Computed values

Crystal	Space group	System	Functional	Result
MgZn4SeTe4	R3m, No. 160	-	DFT (r2SCAN)	hole mass (harmonic mean over directions) 0.284 m_e
SnPtS2Te2	P2/m, No. 10	(001)-plane biaxial strain: -1.2%	rev-vdW-DF2	longest distance from Pt to its first shell of neighbours 2.708 Å; strain normal to the (001) plane 0.867 %